Relaxed structures from a DFT study of the reaction SiH3CH3* → SiH2CH3* + H* on Si-terminated PtSi(011) (axes b < a < c) precovered with 6.3 Cl per nm²

They can include metastable forms and reference structures, such as a clean host or a free molecule. Learned potentials proposed many of the starting structures, and made any amorphous part.

A slab (Cl10Pt48Si48), relaxed in rev-vdW-DF2 with the first 48 atoms held:
106
Lattice="13.2958 0 0 -5.9615 11.8844 0 0 0 27.5" pbc="T T F"
Si 6.135 1.099 6
Si 12.101 1.52 6
Si 1.321 4.07 6
Si 7.286 4.491 6
Si -3.494 7.041 6
Si 2.472 7.462 6
Si 4.988 10.012 6
Si -2.342 10.433 6
Pt 3.877 0.831 6.859
Pt 8.06 2.352 6.859
Pt -0.938 3.802 6.859
Pt 3.245 5.323 6.859
Pt 7.544 6.773 6.859
Pt -1.569 8.294 6.859
Pt 2.729 9.744 6.859
Pt 6.912 11.265 6.859
Pt 10.164 0.376 7.21
Pt 1.167 1.826 7.21
Pt 5.35 3.347 7.21
Pt 9.648 4.797 7.21
Pt 0.535 6.318 7.21
Pt 4.834 7.768 7.21
Pt -4.279 9.289 7.21
Pt 0.019 10.739 7.21
Si 7.906 0.108 8.069
Si 10.422 2.658 8.069
Si 3.091 3.079 8.069
Si 5.607 5.629 8.069
Si -1.723 6.051 8.069
Si 0.793 8.601 8.069
Si 6.758 9.022 8.069
Si -4.021 11.572 8.069
Si 4.608 0.151 9.099
Si 7.124 2.701 9.099
Si -0.206 3.122 9.099
Si 2.31 5.672 9.099
Si 8.275 6.093 9.099
Si -2.505 8.643 9.099
Si 3.461 9.065 9.099
Si 5.977 11.615 9.099
Pt 0.567 0.984 9.958
Pt 4.866 2.433 9.958
Pt 9.049 3.955 9.958
Pt 0.051 5.405 9.958
Pt 4.234 6.926 9.958
Pt 8.533 8.376 9.958
Pt -0.58 9.897 9.958
Pt 3.719 11.347 9.958
Pt 6.95 0.47 10.263
Pt 11.162 1.955 10.301
Pt 2.129 3.44 10.299
Pt 6.366 4.924 10.264
Pt -2.689 6.41 10.27
Pt 1.557 7.916 10.285
Pt 5.808 9.385 10.279
Pt -3.276 10.884 10.264
Si 2.846 1.292 11.104
Si 8.924 1.636 11.103
Si -1.963 4.271 11.083
Si 4.122 4.627 11.089
Si 6.529 7.233 11.082
Si -0.69 7.592 11.077
Si 1.739 10.216 11.133
Si 7.774 10.587 11.121
Si -0.463 1.22 12.228
Si -1.646 10.09 12.235
Si 4.407 10.531 12.235
Si 5.533 1.632 12.262
Si 8.022 4.189 12.299
Si 0.723 4.61 12.282
Si 3.22 7.185 12.295
Si 9.199 7.504 12.278
Pt -3.979 9.787 12.892
Pt 0.317 11.232 12.894
Pt 5.673 3.947 13.042
Pt 10.501 0.909 13.126
Pt 1.506 2.386 13.12
Pt 10.036 5.337 13.06
Pt 0.898 6.923 13.075
Pt 5.22 8.353 13.058
Pt 3.594 0.467 13.164
Pt 7.854 1.933 13.162
Pt -1.224 3.397 13.163
Pt 3.011 4.891 13.177
Pt 7.229 6.361 13.174
Pt -1.786 7.811 13.164
Pt 2.473 9.388 13.277
Pt 6.725 10.882 13.271
Si 3.779 2.739 14.106
Si 9.811 3.103 14.119
Si -0.995 5.689 14.113
Si 4.964 6.117 14.112
Si 7.473 8.693 14.103
Si 0.178 9.09 14.095
Si 0.876 0.504 14.499
Si 3.169 11.366 14.518
Cl 7.543 0.575 15.527
Cl -3.416 11.458 15.535
Cl 4.199 2.569 16.123
Cl 9.512 3.368 16.144
Cl -0.61 5.414 16.121
Cl 4.561 6.344 16.122
Cl 7.882 8.389 16.105
Cl -0.324 9.332 16.089
Cl -0.177 1.207 16.151
Cl 4.204 10.678 16.185
